Calculated properties

CuNi2O4 in P-1 | r²SCAN+U+rVV10 | maximum local magnetic moment 1.02 μB | Js 0.00 T | energy of the lowest non-ferromagnetic order relative to the ferromagnetic state -34 meV per magnetic atom